Computed values

SiO2/Si(001) interface at a compressive biaxial strain of 1.5%, O vacancy (charge 0; 0.4 Å into the Si from the interface; nearest its centre are Si at 1.3 Å, Si at 1.4 Å and O at 2.4 Å) in a stack by PBEsol on HSE06 geometries (remark: atoms' shifts narrowly missed their lab check; one small model of the interface) -> defect-induced initial-state Si 2p core-level shift for one atom 3.2 Å from the defect center 0.10 eV, defect-induced initial-state O 1s core-level shift for one atom 3.3 Å from the defect center 0.07 eV, defect-induced initial-state Si 2p core-level shift for one atom 3.3 Å from the defect center 0.09 eV, defect-induced initial-state Si 2p core-level shift for one atom 3.7 Å from the defect center -0.06 eV, defect-induced Si 2p XPS binding energy shift in the initial-state approximation, averaged over 2 atoms located 3.8 Å from the center of the defect -0.03 eV, defect-induced Si 2p XPS binding energy shift in the initial-state approximation, averaged over 2 atoms located 4.0 Å from the center of the defect 0.14 eV
(101) face of α-cristobalite (SiO2) bearing 4.9 single silanol groups per square nanometre, ordered monolayer of the silanetriol C7H10O3Si (O-H* + R-Si(OH)3 → O-Si(OH)2R* + H2O, R = benzyl), Γ = 2.45 molecules nm⁻², 1/cell by optB88-vdW on rev-vdW-DF2 geometries (remark: this kind of calculation missed its lab check; such changes were mostly too negative; the silanes aren't cross-linked) -> work function shift relative to the uncoated surface, from the vacuum potential step in the absence of band bending -1.14 eV
gas-phase reaction SeH(OEt) → SeH + OEt by r²SCAN-D4//PBE0-D3(BJ) (remark: not checked against measurements) -> enthalpy of bond dissociation at 298 K 195.6 kJ/mol
low-density a-InGaZnO4 model with ρ = 4.75 g·cm⁻³, In atom (neighbours O at 2.04, 2.05, 2.12, 2.22 and 2.30 Å; nearest metal Ga at 2.89 Å; 3.99 Å from the defect) at an O vacancy holding one H (charge 0; as H on metal; the missing O was bonded to 2 In and 1 Ga; nearest metals Ga at 1.8 Å, In at 2.0 Å, In at 3.0 Å, Zn at 3.1 Å and In at 3.8 Å) by r²SCAN (remark: a learned potential made the glass; this form is never the stable one in HSE06) -> local s spin magnetization inside the PAW sphere -0.001 electrons, spin-up minus spin-down p occupancy of the atom's PAW sphere -0.001 electrons, d spin density integrated over the atom's PAW sphere 0.000 electrons
cyclo[CCHCHCHCH] adsorbed on Rh(111) precovered with 9.9 O per nm², 1.01 nm² cell by optB88-vdW//rev-vdW-DF2 (remark: the same calculation in rev-vdW-DF2 missed its lab check on clean surfaces; the layer rearranges into a higher form than its reference, and a lower one may exist; the search may have missed a lower arrangement of the layer) -> formation energy relative to CH4(g) and H2(g) 6.24 eV, shift in adsorption energy vs. the clean surface (positive if weaker) 1.34 eV
Si3N4(0001) (β phase, NH2: 6.0 nm⁻², NH: 6.0 nm⁻²), Cl atom (bonded to Hf) of intact adsorbed HfCl4, adsorption density 0.67 nm⁻² by PBEsol ΔSCF on r²SCAN+rVV10 geometries (remark: its lab check passed, but had no case like this) -> Cl 2p3/2 BE (vs. E_vac of the adsorbate-free surface, one-point calibration to experiment) 202.96 eV
Ru on Al's site in a stack of amorphous Al2O3 between Ru(0001) electrodes, site coordinated to 3 O and 2 Ru, 2.0 Å from the electrode's surface plane at interface 1, 10.5×10¹³ cm⁻² by r²SCAN (remark: one site in one model; not checked against measurements) -> formation energy at the electrode's Fermi level (against hcp Ru and fcc Al) 4.63 eV
gas-phase reaction Ti(CH3CH(CH3)O)4 → Ti(CH3CH(CH2)O)(CH3CH(CH3)O)2 + CH3CH(CH3)OH by ωB97M(2)//PBE0-D3(BJ) (remark: the same calculation in ωB97M-V missed its lab check on main-group barriers; the saddle lies below the separated products) -> ΔH‡_298 (single step) 199.0 kJ/mol
a-InGaO (In:Ga = 1:2), In atom (neighbours O at 2.12, 2.15, 2.19, 2.24 and 2.51 Å; nearest metal Ga at 2.97 Å; 3.71 Å from the defect) at an O vacancy (charge +1; the missing O was bonded to 1 In and 2 Ga; nearest metals Ga at 1.7 Å, In at 1.9 Å, Ga at 2.3 Å, In at 2.7 Å and Ga at 3.5 Å) by LAK on r²SCAN geometries (remark: not checked against measurements; a learned potential made the glass; the isotropic part lacks core polarization; this form is never the stable one in HSE06) -> ¹¹⁵In Fermi contact hyperfine coupling 654 MHz, ¹¹⁵In A-tensor principal value (smallest by absolute value) 629 MHz, A_mid(¹¹⁵In) (hyperfine principal value of intermediate magnitude) 632 MHz, ¹¹⁵In hyperfine coupling tensor principal component (largest in magnitude) 701 MHz
GaN(0001) surface with 3/4 ML OH and 1/4 ML H2O atop Ga, after substitution of F for 1.0 OH per nm², surface area of 1.05 nm² per cell by r²SCAN+rVV10 (remark: from a provisional projection; the polar slab has an unscreened field; the starting surface has a lower form) -> mean F-Ga ICOHP for added F bonded to 1 Ga -6.49 eV, mean ICOBI per F–Ga bond, added F with 1 Ga neighbors 0.58
HCl adsorbate on Al3Ti(110), Al-terminated by optB88-vdW//rev-vdW-DF2 (remark: the same calculation in rev-vdW-DF2 missed its lab check on binding energies) -> adsorption free energy in the harmonic approximation at 200 °C and 10 Pa 0.65 eV, adsorption free energy in the harmonic approximation at 300 °C and 10 Pa 0.84 eV, adsorption free energy in the harmonic approximation at 400 °C and 10 Pa 1.02 eV
Cu dissolved interstitially in amorphous silicon nitride SiN:H with 20% H, in the 0 charge state, mean over the most stable site of each cell by PBEsol on r²SCAN geometries (remark: not checked against measurements; the glass is a bond-switching model; the glass settled further in some cells; the guest binds to a flaw of the glass in some cells) -> heat of solution relative to bulk Cu 2.06 eV, solution energy (atomic Cu reference) -2.02 eV
layered hexagonal (held flat) ZnO with Mg on 16.7% of the cation sites, clamped to the wurtzite phase's (0001) plane at -2% biaxial strain, one quasi-random Zn40Mg8O48 cell by LDA (remark: not checked against measurements) -> cell parameter a 3.131 Å, lattice constant c 5.194 Å
bare MgO(100) surface, reaction Mg* + TiF4(g) → [1 Ti in Mg's place, with 2 F adsorbed]* + MgF2(g) at a top Mg atom (originally bonded to 5 O), surface area of 1.41 nm² per cell by RPBE//r²SCAN+rVV10 (remark: not checked against measurements) -> energy of reaction for the conversion 1.35 eV
non-crystalline HfO2 with 6.7 surface OH groups per square nanometer, methoxytrimethylsilane adsorbed, A = 1.19 nm² per cell by transition-state theory on optB88-vdW//r²SCAN+rVV10 (remark: not checked against measurements; one patch of a glass that a learned potential made) -> Arrhenius desorption activation energy of the intact molecule at 250 °C 1.21 eV, lg(k_des/s⁻¹), molecular desorption, T = 150 °C 4.4, lg(k_des/s⁻¹), molecular desorption, T = 250 °C 7.2, lg(k_des/s⁻¹), molecular desorption, T = 350 °C 9.0, lg(k_des/s⁻¹), molecular desorption, T = 450 °C 10.3
Cu2O(100) surface bearing 5.6 bridging OH groups per nm², representing the native oxide of copper, reaction O-H* + Ru(tmm)(CO)3 → O-Ru(CO)3(tmm·H)* (Ru(tmm)(CO)3 = tricarbonyl(trimethylenemethane)ruthenium) at a full inhibitor layer of butanethiol (bound by BuSH + OH* → C4H9S* + H2O; 5.6 per nm²), less one molecule per cell,, A = 1.43 nm² per cell by optB88-vdW//r²SCAN+rVV10 (remark: not checked against measurements; from a constrained structure, not a true saddle) -> energy of the transition state with respect to the separated reactants 4.04 eV, barrier height measured from the adsorbed state 4.79 eV, ΔETS = ETS(with inhibitor) − ETS(without inhibitor), best site on each surface 3.87 eV
gaseous RhCp(OH2), name: aqua(cyclopentadienyl)rhodium by r²SCAN-D4//ωB97X-D3(BJ) (remark: the singlet is spin-contaminated, so the true gap is probably about twice this) -> S–T gap E_singlet − E_triplet (without ZPVE) 0.26 eV
diffusion of the Ni vacancy along the (011) twin boundary in MnP-type NiSi by PBEsol (remark: not checked against measurements) -> segregation energy relative to the same defect in bulk NiSi (negative = favourable) -0.25 eV
Hf2GaSb3 (P-4m2, no. 115), relaxed using the r2SCAN functional by PBEsol + Boltzmann transport with a constant mean free path (remark: not checked against measurements) -> transverse ordinary magnetoresistance Δρ/ρ0 (three-axis mean, B × mean free path = 100 T·nm) 1.1 %, transverse ordinary magnetoresistance Δρ/ρ0 (three-axis mean, B × mean free path = 1000 T·nm) 49 %, orbital magnetoresistance with field parallel to current (average of three axes, B times mean free path = 100 T nm) 0.37 %, orbital magnetoresistance with field parallel to current (average of three axes, B times mean free path = 1000 T nm) 12 %
gaseous ZrCpCl, name: chloro(cyclopentadienyl)zirconium by binary-encounter-Bethe (BEB) theory on Hartree-Fock orbitals with an ωB97M-V threshold (remark: not checked against measurements; Hartree-Fock's electronic state may differ from DFT's) -> electron-impact ionization rate constant (Maxwellian EEDF, Te = 2 eV) 1.6e-15 m³/s, electron-impact ionization rate constant (Maxwellian EEDF, Te = 3 eV) 7.9e-15 m³/s, electron-impact ionization rate constant (Maxwellian EEDF, Te = 5 eV) 3.7e-14 m³/s, electron-impact ionization rate constant (Maxwellian EEDF, Te = 10 eV) 1.5e-13 m³/s
perovskite cell of 4 SrTiO3 units with 1 of its titanium atoms replaced by hafnium, (111) film, +2% epitaxial strain, P1 structure by r²SCAN+rVV10 (remark: not checked against measurements; for one orientation of the dopants) -> ECoN(Hf) 6, largest hafnium shift from the ideal position 0.04 Å, average Ti–ligand bond length 1.951 Å, shortest nearest-neighbour bond length at Ti sites 1.851 Å, ECoN(Ti) 5.5, largest titanium shift from the ideal position 0.17 Å
amorphous Ga-Zn oxide (Ga:Zn = 1:2), Ga atom (neighbours O at 1.81, 1.86 and 1.87 Å; nearest metal Ga at 2.88 Å; 1.9 Å from the defect) at an O vacancy (charge +1; the missing O was bonded to 3 Ga; nearest metals Ga at 1.6 Å, Ga at 1.9 Å, Ga at 2.4 Å, Zn at 3.5 Å and Zn at 3.7 Å) by HSE06 on r²SCAN geometries (remark: not checked against measurements; a learned potential made the glass; this method's Ga and In couplings were 30 to 70% too small in two measured radicals; the isotropic part lacks core polarization; this form is never the stable one in HSE06) -> Ga-69 isotropic HFCC 873 MHz, smallest-magnitude principal value of the ⁶⁹Ga hyperfine tensor 815 MHz, ⁶⁹Ga HFC tensor principal value of intermediate magnitude 820 MHz, principal value of A(⁶⁹Ga) with the largest magnitude 985 MHz
reaction Ti(NH3)CpCl3* → Ti(NH3)CpCl2* + Cl* on N/Ti-terminated TiN(100) by rev-vdW-DF2 (remark: this method puts whole depositions too far uphill) -> reaction energy at infinite separation of the adsorbed species 0.02 eV
CoSi2 (Fm-3m), fluorite-type structure, in shear on (001) along [110], other stresses relaxed by PBEsol -> τ_true at shear strain γ = 1.4% 1.34 GPa, τ_true at shear strain γ = 3.5% 3.33 GPa, τ_true at shear strain γ = 7% 6.39 GPa, τ_true at shear strain γ = 10.5% 8.82 GPa
the aqueous equilibrium [Ru(H2O)6]²⁺ + NH2OH ⇌ [Ru(NH2OH)(H2O)5]²⁺ + H2O, ligand, in any protonation state: hydroxylamine by r²SCAN-D4/SMD//B3LYP-D4 with no outer waters (remark: the same calculation in ωB97M-V/SMD missed its lab check; the method's mean absolute error on like measurements is 8.8 log units) -> common logarithm of the equilibrium binding constant at 25 °C 11.9
free-standing (110) film of 8 cation layers cut from zinc blende (F-43m) AlN, pristine surface, indexed using lattice parameters 4.4, 4.4 and 4.4 Å by r²SCAN+rVV10 (remark: this method missed its lab check) -> interlayer relaxation between cation layers 1 and 2 relative to the bulk (numbered from the surface, averaged over both faces) -15.5 %, interlayer relaxation between cation layers 2 and 3 relative to the bulk (numbered from the surface, averaged over both faces) 4.0 %, interlayer relaxation between cation layers 3 and 4 relative to the bulk (numbered from the surface, averaged over both faces) -1.1 %, interlayer relaxation between cation layers 4 and 5 relative to the bulk (numbered from the surface, averaged over both faces) 0.7 %
the gas-phase reaction Si(nPr)Cl3 + H2O → Si(nPr)Cl2(OH) + HCl by transition-state theory on PBE0-D3(BJ) (remark: not checked against measurements; the barrier from the reactants' complex may be much higher) -> log10 of the effective first-order rate constant in s⁻¹ for 100 Pa of coreactant at 200 °C -6.1, log10 of the effective first-order rate constant in s⁻¹ for 100 Pa of coreactant at 300 °C -4.7, log10 of the effective first-order rate constant in s⁻¹ for 100 Pa of coreactant at 400 °C -3.7
reactant complex of the gas-phase abstraction Ni(acac)2 + H → Ni(CH3C(O)CHC(CH2)O)(acac) + H2, quartet; acac: acetylacetonate by ωB97X-D3(BJ) -> C-H internuclear distance for the bond broken in going from reactants to products 1.10 Å, Mayer bond order (MBO) of the C–H bond cleaved during the reaction 0.95, H–H distance (bond formed in the reaction) 3.52 Å, H–H Mayer bond order (bond formed in the reaction) 0.00
dissociation step *CH3OH → *CH3 + *OH on the (111) facet of Al3Sc terminated by both Al and Sc by rev-vdW-DF2 (remark: this method missed its lab check) -> forward activation barrier from the adsorbed reactant 1.10 eV, Ea,app (from the gas-phase reactant) 0.20 eV
a-InGaZnO (In:Ga:Zn = 1:3:2), Zn atom (bonded to 5 O; 3.37 Å from the defect) at an O vacancy (charge 0; the missing O was bonded to 1 In, 1 Ga and 2 Zn; nearest metals Ga at 1.4 Å, Zn at 1.4 Å, In at 2.5 Å, Zn at 2.7 Å and Zn at 3.4 Å) by r²SCAN (remark: such values missed their lab check; a learned potential made the glass) -> ⁶⁷Zn quadrupolar coupling constant C_Q 24.7 MHz, quadrupolar asymmetry 0.23
Ru–Pd pair (neutral atoms, isolated), lowest-energy state found, classical scattering from the repulsive branch, as a function of c.m. collision energy by scalar-relativistic CCSD(T) (remark: not checked against measurements; less sure, as one determinant describes the pair poorly) -> transport cross section at 100 eV 4.64 Å², transport cross section at 300 eV 3.06 Å², transport cross section at 1000 eV 1.81 Å², transport cross section at 3000 eV 0.994 Å²
He–Zr pair (neutral atoms, isolated), lowest-energy electronic solution found, interaction potential in units of the bare nucleus–nucleus Coulomb energy by scalar-relativistic r²SCAN (remark: not checked against measurements) -> screening function at an interatomic distance of 0.3 Å 0.189, screening function at an interatomic distance of 0.35 Å 0.159, screening function at an interatomic distance of 0.4 Å 0.133, screening function at an interatomic distance of 0.45 Å 0.111, screening function at an interatomic distance of 0.5 Å 0.0923